Simulation summary

CuAu-ordered Ga$_2$SbAs was studied in PBE, where its ΔE$_{mix}$ vs. F$\bar{4}$3m GaSb and F$\bar{4}$3m GaAs equals 28.13 meV/atom.